Q: What does PBEsol give for Al2ScAs3 in P-6m2?
A: The volume per atom is 18.7 Å³/atom.

Q: What does PBE give for Pt3MnO8 in C2/m (biaxially strained by +0.75% in the (001) plane)?
A: The unit-cell edge length a is 9.016 Å, the b-axis length is 6.274 Å, the c lattice constant is 4.560 Å, the ρ_calc is 9.889 g/cm3, the average nearest-neighbor distance is 1.966 Å and the shortest Pt nearest-neighbour distance is 2.008 Å.